First-principles data

| Crystal | Symmetry | System | Functional | Remark | Electron effective mass m* [m₀] |
|---|---|---|---|---|---|
| Cs2PtBi2 | Cmcm, no. 63 | - | DFT (r2SCAN) | - | 0.27 |
| SiC | R3m, no. 160 | atomically thin sheet, 1-layer slab | rVV10 | doubtful | 0.39 |
| AsSeCl | C2/m | sheet, 3 layers | HSE12 | - | 0.45 |
| AgHS | Aem2 | sheet, 1 layer | rVV10 | - | 0.47 |
| InGaSSe | Cm | sheet, 1 layer | rev-vdW-DF2 | - | 0.32 |
| SnGe4Si | Cm, no. 8 | - | r2SCAN+D3(BJ) | doubtful | 0.13 |
| CaSnTeO6 | P312 | - | DFT-PBEsol | - | 0.41 |
| Pb4SnS5 | I4/m, no. 87 | - | DFT (r2SCAN) | - | 0.15 |
| ordered SrSe0.25Te0.75 | Cmmm, no. 65 | - | AM05 | doubtful | 0.31 |
| Li2H6SO3 | Amm2, no. 38 | - | r2SCAN+D3(BJ) | - | 0.45 |
| ScSb3Se4Te2 | Pm, no. 6 | - | DFT (LDA) | doubtful | 0.16 |
| Ir2S3 | Pbcn | - | DFT-PBEsol | - | 0.71 |
| SrCaAuAsO6 | Cm, no. 8 | - | DFT (r2SCAN) | doubtful | 3.20 |
| ZrTi2Pd3GeSi2 | Cm, no. 8 | - | WC | doubtful | 0.97 |
| Pb3Se2Br2 | P-1, no. 2 | - | DFT-PBEsol | - | 0.25 |
| Mg2CdHgSe4 | Cm, no. 8 | - | DFT-PBEsol | - | 0.11 |
| BiSF | Pnma | sheet, 1 layer | HISS+SOC | - | 0.50 |
| SrCaB4C4 | I422, no. 97 | - | HLE17 | - | 0.86 |
| Ca3MgHg4As4 | P1 | - | hybrid DFT (HSE06) | - | 0.15 |
| Y2ScAlO6 | R-3, no. 148 | - | DFT-PBEsol | - | 0.83 |
| SnCdHg2Se4 | I-42m, no. 121 | - | WC | - | 0.24 |
| SrInGaO4 | Imma, no. 74 | - | DFT (r2SCAN) | - | 0.30 |
| HfS2 | R-3m, no. 166 | - | rVV10 | - | 0.54 |
| HgZn4STe4 | Imm2 | - | r2SCAN+D3(BJ) | - | 0.10 |